Calculated properties

formula  symmetry  theory  crystal density [g/cm3]  energy above the convex hull of competing phases [meV atom⁻¹]  cohesion energy [eV per atom]
Hf2Se3S3  Pm  r2SCAN+rVV10  6.53  13  5.14